DFT results

* surface reaction SiH4_ads → SiH3_ads + H_ads on single-crystal Mo(111): optB88-vdW//rev-vdW-DF2 (remark: the same calculation in rev-vdW-DF2 missed its lab check; it probably has a faster way to split; no saddle was found on the path) energy of the proposed path's top above the adsorbed reactant 0.00 eV, energy of the proposed path's top relative to the gas-phase reactant -1.29 eV
* reaction Si2H6* → 2 SiH3* on Si-terminated C54-TiSi2(111): rev-vdW-DF2 (remark: this method missed its lab check; no saddle, as the path falls straight to the products) energy of the proposed path's top above the adsorbed reactant 0.25 eV, energy of the proposed path's top relative to the gas-phase reactant -0.33 eV